When SrTa2Nb2O6 (space group P4/mmm) is calculated with DFT (r2SCAN), the spin polarisation of the current, negative for the minority spin is 0.00 %, the lowest plasma frequency of any direction is 3.06 eV, the highest plasma frequency of any direction is 3.42 eV, the resistivity times mean free path is 25.7 10⁻¹⁶ Ω m², the resistivity times mean free path, along the best axis is 25.4 10⁻¹⁶ Ω m² and the resistivity times mean free path, along the worst axis is 26.3 10⁻¹⁶ Ω m².